Simulation summary

| crystal | symmetry | case | experiment | functional | result |
|---|---|---|---|---|---|
| intermetallic AuCu<sub>4</sub>(101) surface | #139 | 10.7-Å-thick slab | Cu0.8Au0.2 (alloy): mean surface energy 1.16 J/m² (1123 K) | EAM (force field) | surface energy 1.48 J m-2 |
| BSe | Fmm2 | sheet, 1 layer | - | r2SCAN+D3(BJ) | energy of cleavage 0.28 J m-2 |